Formula, Symmetry, Case, Functional, Remark, Result
non-crystalline InGaZnO4, -, "O atom (bonded to 4 In; 2.68 Å from the defect) at interstitial H (charge -1; as H on metal; nearest metals Zn at 1.7 Å, In at 1.8 Å, Zn at 2.8 Å, In at 2.8 Å and Ga at 2.9 Å)", DFT-r2SCAN, "not checked against measurements; a learned potential made the glass; usually not the lowest form at this charge; without the cell's charged background, about 0.2 eV higher per unit of positive charge; with the core hole its sign may differ", initial-state O 1s binding-energy shift (relative to its element's mean in the defect-free film) -0.31 eV; initial-state O 1s binding-energy shift (relative to the same atom without the defect) -0.31 eV
beta-gallium oxide, C2/m, "complex formed by interstitial O and a Si-on-Ga substitution, charge 0, spin 1/2, on the Ga site with 4 O at a mean 1.84 Å, about C1 symmetry, nucleus: Ga with 6 O at 1.92 to 2.09 Å, 3.38 Å from the atom with the most spin", DD-PBE0 on HSE06 geometries, this charge is never the stable one; the isotropic part lacks core polarization, isotropic ⁶⁹Ga hyperfine coupling a -23.2 MHz; axial ⁶⁹Ga hyperfine coupling b (A∥ = a + 2b) 0.89 MHz
reaction chd* → cyclo[CH2CHCHCHCHCH]* + H* on Si-terminated TiSi(210) (axes b < c < a), -, "chd: 1,3-cyclohexadiene", rev-vdW-DF2, -, C-H distance in the transition state (breaking bond) 1.73 Å; magnitude of the transition state's imaginary frequency (rigid slab) 693 cm-1; net Bader charge on the adsorbate in the transition state -1.46 e; zero-point correction to the forward barrier -0.16 eV
B-substituted wurtzite Al0.67Sc0.33N (16.7% cation-site substitution), -, "(0001) film, εxx = εyy = +1%, single SQS cell (Al24Sc16B8N48)", r2SCAN+rVV10, the same calculation in HSE06 missed its lab check, calculated band gap (counting any defect levels) 2.35 eV
"TaNI3_ad + H_ad → TaNI2_ad + HI_ad on TaN(10-11) (ε phase, N-terminated)", -, -, optB88-vdW//rev-vdW-DF2, this method puts whole depositions too far uphill, reaction energy (each species adsorbed separately) 1.76 eV
gas-phase dissociation GaMe(OiPr) → GaMe + OiPr, -, -, CCSD(T)//ωB97X-D3(BJ), not checked against measurements, bond dissociation energy at 0 K 2.42 eV
beta-silicon nitride, -, "C-on-Si substitution, charge +1, spin 1/2, about Cs symmetry, nucleus: N with 3 Si at 1.73 Å, 2.8 Å from the atom with the most spin, mean of 2 alike", DFT-HSE06, -, principal ¹⁴N hyperfine value (smallest in size) 0.12 MHz; principal ¹⁴N hyperfine value (middle in size) 0.14 MHz; principal ¹⁴N hyperfine value (largest in size) 3.48 MHz; core-polarization part of the isotropic ¹⁴N hyperfine coupling -0.90 MHz
surface reaction Ir(CH2CHCH2)(CO)3(ads) + O(ads) → Ir(CH2CHCH)(CO)3(ads) + OH(ads) on Ir(211), -, -, optB88-vdW//rev-vdW-DF2, this method puts whole depositions too far uphill, reaction energy (each species adsorbed separately) -0.75 eV
the reaction Ru(cymene)(chd)* → Ru(cyclo[CH2CHCHCHCHCH])(cymene)* + H* on Ru(0001) precovered with 5.0 H per nm², -, "1.59 nm² cell, chd: 1,3-cyclohexadiene, cymene: p-cymene", RPBE//rev-vdW-DF2, the search may have missed a lower arrangement of the layer, "energy of the transition state less that on the clean surface, both relative to the gas 0.10 eV"
"germanium-doped tetragonal-phase Hf0.5Zr0.5O2 (P42/nmc), doping level 18.8% of cation sites", -, "stress-free, Hf13Zr13Ge6O64 SQS supercell, one configuration", r2SCAN+rVV10, "the tetragonal cell is distorted, and is tetragonal only on average", effective coordination number of Ge 4.8; mean bond length of Ge 1.850 Å; effective coordination number of Hf 6.2; mean bond length of Hf 2.112 Å; effective coordination number of Zr 6.2; mean bond length of Zr 2.125 Å
monoclinic hafnium oxide, -, "Os-on-Hf substitution, ground-state structure at each charge state q", DFT-r2SCAN, the supercell may bias an open shell's anisotropy; not checked against measurements, "lowest principal value of the elastic dipole (positive if it expands the crystal) (charge +1, Fermi level at the valence band top) -10.9 eV; middle principal value of the elastic dipole (positive if it expands the crystal) (charge +1, Fermi level at the valence band top) -1.7 eV; highest principal value of the elastic dipole (positive if it expands the crystal) (charge +1, Fermi level at the valence band top) 4.7 eV"
B20 cobalt monosilicide, -, Y-on-Co substitution, DFT-PBEsol, not checked against measurements, lowest principal value of the elastic dipole (positive if it expands the crystal) 28.3 eV; middle principal value of the elastic dipole (positive if it expands the crystal) 28.3 eV; highest principal value of the elastic dipole (positive if it expands the crystal) 32.2 eV
rhombohedral lithium niobate, R3c, W-on-Nb substitution, DD-RSH-CAM, -, "distance from the W atom to its nearest neighbour, O (charge +1) 1.80 Å; displacement of the W atom from the lattice site (charge +1) 0.04 Å; distance from the W atom to its nearest neighbour, O (charge 0) 1.79 Å; displacement of the W atom from the lattice site (charge 0) 0.09 Å; distance from the W atom to its nearest neighbour, O (charge -1) 1.94 Å; displacement of the W atom from the lattice site (charge -1) 0.13 Å"
dissociation of aqueous [Fe(C2H3N3)(H2O)5]²⁺ into [Fe(C2H2N3)(H2O)5]⁺ and H⁺, -, "ligand, in any protonation state: 1,2,4-triazole", PBE0-D3(BJ)/SMD//B3LYP-D4 with no outer waters and a literature proton hydration energy, the same calculation in ωB97M-V/SMD missed its lab check; the method's mean absolute error on like measurements is 4.1 log units, pKa at 25 °C 8.9
ZrB2, P6/mmm, "AlB2-type structure, in shear on (0001) along [2-1-10], other stresses relaxed", RPBE, not checked against measurements; in r2SCAN an instability sets in before the peak, engineering shear strain at the peak stress 28 %
C (carbon), Fd-3m, "As-vacancy complex, charge 0, spin 1/2, about C2h symmetry, nucleus: C with 4 C at 1.52 to 1.55 Å, 2.44 Å from the atom with the most spin, mean of 4 alike", DFT-HSE06, -, isotropic ¹³C hyperfine coupling a 7.60 MHz; axial ¹³C hyperfine coupling b (A∥ = a + 2b) 2.20 MHz; net spin on the atom (in its Voronoi cell) 0.015 electrons; net s spin on the atom (in its PAW sphere) 0.001 electrons; net p spin on the atom (in its PAW sphere) 0.011 electrons